When Al$_2$Pd$_4$MgLa (R-3m, #166) is calculated with r2SCAN, the size of the Mg NMR quadrupolar coupling C$_Q$ is 1.26 MHz, the maximum magnesium nuclear quadrupole resonance (NQR) frequency is 0.377 MHz, the electric field gradient V$_{zz}$ at Al is 1.65 ×10²¹ V/m², the Al quadrupolar asymmetry parameter η$_Q$ is 0.00, the size of the Al NMR quadrupolar coupling C$_Q$ is 5.85 MHz and the maximum aluminum nuclear quadrupole resonance (NQR) frequency is 1.76 MHz.
We ran r2SCAN on GaCoLa$_2$ (P2$_1$/m, #11) and found that its size of the Ga NMR quadrupolar coupling C$_Q$ is 17.9 MHz and its maximum gallium nuclear quadrupole resonance (NQR) frequency is 9.50 MHz.
We ran r2SCAN on Au$_6$BaSb$_2$ (P4/mmm, #123) and found that its size of the Sb NMR quadrupolar coupling C$_Q$ is 206 MHz and its maximum antimony nuclear quadrupole resonance (NQR) frequency is 61.7 MHz.
When ordered Sr$_2$NI$_{0.5}$Cl$_{0.5}$ (R-3m, #166) is calculated with r²SCAN+rVV10, the size of the I NMR quadrupolar coupling C$_Q$ is 328 MHz, the maximum iodine nuclear quadrupole resonance (NQR) frequency is 98.3 MHz, the electric field gradient V$_{zz}$ at Cl is 1.01 ×10²¹ V/m², the Cl quadrupolar asymmetry parameter η$_Q$ is 0.00, the size of the Cl NMR quadrupolar coupling C$_Q$ is 1.99 MHz and the maximum chlorine nuclear quadrupole resonance (NQR) frequency is 0.997 MHz.